molybdenum mononitride (space group #194) | DFT-PBEsol | density of states within about 0.4 eV of the Fermi level: 0.404 states/eV per atom